* solid C12H37B2N5Si2 (SMILES CN(C)B(N[Si](C)(C)C)N(B(N(C)C)N(C)C)[Si](C)(C)C), molecular crystal, space group P21/c, 4 formula units per primitive cell: rev-vdW-DF2 (remark: this method missed its lab check on differences between like compounds) ΔZPE of sublimation -3.2 kJ mol⁻¹